Crystal	Case	Theory	Remark	Result
H3PO4-facilitated water attack on cluster-modeled SiGe (Ge(SiH3)2(OH)-SiH3) with Ge-Si bond rupture in an aqueous medium	microsolvated by 3 additional H2O, c(etchant) = 1 mol/L, direct path without an adduct	ωB97M-V/C-PCM//B3LYP-D4	this method missed its lab check; ωB97M-V's barriers for Ge and SiGe are far above those from measured etch rates	Gibbs energy of activation at 25 °C taken as the largest increase from the reactants or any preceding minimum 181.6 kJ mol⁻¹; lg(k/s⁻¹) per bond from Eyring theory at 25 °C and c(etchant) = 1 mol/L -19.0
reaction of the F⁻ anion with SiF3–OSi(OH)3 (model compound for SiO2) that cleaves the Si–O linkage in water	A-type (associative) path, +1 explicit H2O, 1 M etchant	r2SCAN-D4/SMD//B3LYP-D4	this method missed its lab check; with so few waters the barrier may be far off	Gibbs energy of activation at 25 °C taken as the largest increase from the reactants or any preceding minimum 64.3 kJ mol⁻¹; lg(k/s⁻¹) per bond from Eyring theory at 25 °C and c(etchant) = 1 mol/L 1.5
HF-mediated Ge–O bond scission in the GeO2 model cluster Ge(OH)3-OGe(OH)3 in water	extra explicit waters: 4, etchant: 1 M, mechanism: associative	ωB97M-V/SMD//B3LYP-D4	this method missed its lab check	activation free energy at 25 °C (largest rise from the reactants or any earlier minimum, on or off the pathway) 35.7 kJ mol⁻¹; lg(k/s⁻¹) per bond from Eyring theory at 25 °C and c(etchant) = 1 mol/L 6.5; log k_2 (Eyring, per bond, k_2 in M⁻¹ s⁻¹, 25 °C, infinite dilution) 6.8
oxidative attack of aqueous ClO⁻ on the Ge–Si bond of the Ge(SiH3)2(OH)–SiH3 cluster model of SiGe	+3 explicit H2O, 1 M etchant, 1-step oxidation, alternative to the lowest route found	PBE0-D3(BJ)/SMD//B3LYP-D4	this method missed its lab check; only the oxidant's O transfer was searched, and its Cl transfer may be much faster; ωB97M-V's barriers for Ge and SiGe are far above those from measured etch rates	Gibbs energy of activation at 25 °C taken as the largest increase from the reactants or any preceding minimum 44.3 kJ mol⁻¹
OH⁻-induced Ge–Ge cleavage of GeH2(GeH3)-GeH3 in water (cluster model for Ge)	microsolvated by 2 additional H2O, c(etchant) = 1 mol/L, direct path without an adduct	LC-ωPBE-D3(BJ)/SMD//B3LYP-D4	this method missed its lab check; ωB97M-V's barriers for Ge and SiGe are far above those from measured etch rates	Gibbs energy of activation at 25 °C taken as the largest increase from the reactants or any preceding minimum 104.0 kJ mol⁻¹; lg(k/s⁻¹) per bond from Eyring theory at 25 °C and c(etchant) = 1 mol/L -5.4
cleavage of the Sc–O bond by aqueous OH⁻ in the ScCl2(H2O)-OSc(OH)2(H2O) cluster model of Sc2O3	1 M etchant, +3 explicit H2O, hydrolytic cleavage	ωB97M-V/SMD//B3LYP-D4	this method missed its lab check; the metal has fewer neighbors than in many solids, so may react far more easily than its film; the metal may hold too few waters; ωB97M-V's barriers on metals are below measured ones; forms with a further bridge, which can be much lower, were left out	Gibbs energy of activation at 25 °C taken as the largest increase from the reactants or any preceding minimum 54.2 kJ mol⁻¹; lg(k/s⁻¹) per bond from Eyring theory at 25 °C and c(etchant) = 1 mol/L 3.3
Ge–Si bond cleavage in GeH(SiH3)(OH)-SiH3 (SiGe cluster model) by OH⁻ and N(CH3)4⁺ in aqueous solution	with 3 extra waters treated explicitly, 1 mol L⁻¹ preassembled etchant, direct pathway involving no adduct	r2SCAN-D4/SMD//B3LYP-D4	this method missed its lab check; ωB97M-V's barriers for Ge and SiGe are far above those from measured etch rates	Gibbs energy of activation at 25 °C taken as the largest increase from the reactants or any preceding minimum 90.6 kJ mol⁻¹; log10 of the per-bond transition state theory rate in s⁻¹ at 25 °C with 1 M preformed etchant complex -3.1
Si–H bond cleavage in Si(OH)3-H by NH2O⁻ in aqueous solution	extra explicit waters: 3, etchant: 1 M, mechanism: associative	DLPNO-CCSD(T)/CBS//B3LYP-D4 plus ωB97M-V/SMD solvation	this method missed its lab check	Gibbs energy of activation at 25 °C taken as the largest increase from the reactants or any preceding minimum 75.2 kJ mol⁻¹; lg(k/s⁻¹) per bond from Eyring theory at 25 °C and c(etchant) = 1 mol/L -0.4
aqueous cleavage of the Si-Si bond of SiF-Si at a corner of a ten-atom cage cut from silicon and capped with H, as on a (111) face (a cluster model of silicon) by F⁻ with NH4⁺	3 more waters included explicitly, 1 mol dm⁻³ etchant with its components already associated, proceeds associatively	PBE0-D3(BJ)/SMD//B3LYP-D4	this method missed its lab check; B3LYP-D4 and ωB97M-V disagree, so the saddle may be misplaced	Gibbs energy of activation at 25 °C taken as the largest increase from the reactants or any preceding minimum 94.1 kJ mol⁻¹; log10 of the per-bond transition state theory rate in s⁻¹ at 25 °C with 1 M preformed etchant complex -3.7
aqueous-phase hydrolysis of the In-Sb linkage by water in the In(OH)2(H2O)-SbH2 cluster representing InSb	3 further explicit waters, in pure water, an alternative to the lowest path found, hydrolysis	ωB97M-V/SMD//B3LYP-D4	this method missed its lab check; rough, as a constrained structure stands in for a saddle; the metal has fewer neighbors than in many solids, so may react far more easily than its film; the metal may hold too few waters; ωB97M-V's barriers on metals are below measured ones	Gibbs energy of activation at 25 °C taken as the largest increase from the reactants or any preceding minimum 129.9 kJ mol⁻¹
cleavage of the Si–Si bond in the Si cluster model SiF3-SiH(SiH3)2 by HF in water	extra explicit waters: 3, etchant: 1 M, mechanism: associative	PBE0-D3(BJ)/SMD//B3LYP-D4	this method missed its lab check; B3LYP-D4 and ωB97M-V disagree, so the saddle may be misplaced; a lower path may exist	Gibbs energy of activation at 25 °C taken as the largest increase from the reactants or any preceding minimum 87.5 kJ mol⁻¹; lg(k/s⁻¹) per bond from Eyring theory at 25 °C and c(etchant) = 1 mol/L -2.5
the aqueous cleavage of the Sn-O bond of Sn(OH)2F-OSn(OH)3 (a cluster model of SnO2) by H3PO4	3 further explicit waters, etchant at 1 mol/L, a path on which the metal first binds the new group	r2SCAN-D4/SMD//B3LYP-D4	this method missed its lab check; rough, as its top isn't a saddle; the metal has fewer neighbors than in many solids, so may react far more easily than its film; the metal may hold too few waters; ωB97M-V's barriers on metals are below measured ones; forms with a further bridge, which can be much lower, were left out	Gibbs energy of activation at 25 °C taken as the largest increase from the reactants or any preceding minimum 61.3 kJ mol⁻¹; lg(k/s⁻¹) per bond from Eyring theory at 25 °C and c(etchant) = 1 mol/L 2.1